* Ca2Rh5B4 in Fmmm: DFT (r2SCAN) maximum phonon wavenumber 724 cm⁻¹, average phonon frequency ⟨ω⟩ 288 cm⁻¹, Debye temperature from the mean phonon frequency 552 K, maximum phonon gap width Δω_max 55 cm⁻¹, zero-point energy 53.5 meV/atom, specific heat cv at 298 K 0.357 kJ/(kg K)